Computed values

At the ωB97X-D3(BJ) level, the reactant complex (RC) for the insertion reaction RuCl2(CO)3 + SiF2 → Ru(SiClF2)Cl(CO)3 in the gas phase (spin-zero state) shows a Ru-Cl distance (bond that the reaction breaks) of 2.41 Å, a Ru-Cl Mayer bond order (bond that the reaction breaks) of 0.62, a Ru-Si distance (bond that the reaction forms) of 3.22 Å, a Ru-Si Mayer bond order (bond that the reaction forms) of 0.06, a Si-Cl distance (bond that the reaction forms) of 2.42 Å and a Si-Cl Mayer bond order (bond that the reaction forms) of 0.57.